Simulation summary

| Compound | Case | Functional | Remark | ΔE_ads for the molecularly adsorbed state (negative = stable) [eV] |
|---|---|---|---|---|
| non-crystalline HfO2 with 6.7 surface OH groups per square nanometer | dimethylbis(methylcyclopentadienyl)hafnium adsorbed on a full inhibitor layer of acetylacetone (enol) (bound by Hacac + OH* → C5H7O2* + H2O; 3.3 per nm²), less one molecule per cell,, 1.19 nm² cell | HSE06-D3(BJ)//r2SCAN+rVV10 | not checked against measurements; one patch of a glass that a learned potential made | -0.80 |